DFT results

* C6H6CdCl2N4 in P21/c, monoclinic: r²SCAN+rVV10 electron mass (at 3° from [10−1]) 15 m_e, electron mass (at 27° from the normal to the ab plane) 43 m_e